Calculated properties

- amorphous InGaZnO4 of low density (5.24 g/cm³), Zn atom (bonded to 4 O; 3.24 Å from the defect) at interstitial H (charge +1; as a hydroxyl; nearest metals In at 2.4 Å, In at 2.6 Å, Ga at 2.9 Å, Ga at 3.0 Å and Zn at 3.2 Å): DFT-r2SCAN (remark: such values missed their lab check; a learned potential made the glass) ⁶⁷Zn NMR quadrupolar coupling parameter C_Q 22.7 MHz, electric-field-gradient (EFG) asymmetry η 0.33
- non-crystalline In-Zn oxide of metal composition In:Zn = 1:3, Zn atom (bonded to 4 O; 3.55 Å from the defect) at an O vacancy (charge 0; the missing O was bonded to 2 In and 2 Zn; nearest metals In at 1.7 Å, Zn at 2.3 Å, In at 2.5 Å, Zn at 2.6 Å and Zn at 3.1 Å): DFT-r2SCAN (remark: such values missed their lab check; a learned potential made the glass; it may ionize in a larger cell; includes a lasting rearrangement of the glass; the sign means little, as η is near 1) ⁶⁷Zn NMR quadrupolar coupling parameter C_Q 6.6 MHz, electric-field-gradient (EFG) asymmetry η 0.99